Computed values

## BaSnHf2O6 in P4/mmm, tetragonal
DFT (PBE) results
remark: doubtful: it includes the strain energy of another functional's geometry
E_form: -2.95 eV atom⁻¹

## Zr2GeSiO8 in Cmm2, orthorhombic
DFT (LDA) results
remark: doubtful: it includes the strain energy of another functional's geometry
E_form: -3.05 eV atom⁻¹

## NbReSSe3 in P3m1, trigonal
MACE-MPA-0 (machine-learned potential) results
remark: doubtful: it includes the strain energy of another functional's geometry
E_form: -0.48 eV atom⁻¹

## PbMgSe2 in Cm, monoclinic
rev-vdW-DF2 results
E_form: -0.73 eV atom⁻¹

## ordered In0.75Ga0.25As in R3m, rhombohedral
DFT (PBE) results
remark: doubtful: it includes the strain energy of another functional's geometry
E_form: -0.24 eV atom⁻¹

## KAlTi2O6 in Pmm2, orthorhombic
SevenNet-0 (machine-learned potential) results
remark: doubtful: it relaxed to a cell whose proportions differ from the given one's by over 8%
E_form: -2.75 eV atom⁻¹

## ThNi2 in P6/mmm, hexagonal
DFT (PBEsol) results
E_form: -0.41 eV atom⁻¹

## Sn2Si2CGe3 in R3m, rhombohedral
DFT (LDA) results
remark: doubtful: it includes the strain energy of another functional's geometry
E_form: 0.50 eV atom⁻¹